* hydrogenated amorphous silicon nitride (SiN:H) with 20% H (modelled as Si44N62H26), reaction Si-H + HBr → Si-Br + H2 of one molecule with one Si-H bond, at one 1.48 Å bond picked for a low transition state, with the attacked Si bonded to H at 1.48, N at 1.74, N at 1.75 and N at 1.78 Å, and the leaving H to 1 Si, before the molecule comes: r2SCAN+rVV10 (remark: the glass is a bond-switching model) q_Bader(attacked Si) 2.97 e, Bader charge on the leaving H atom -0.66 e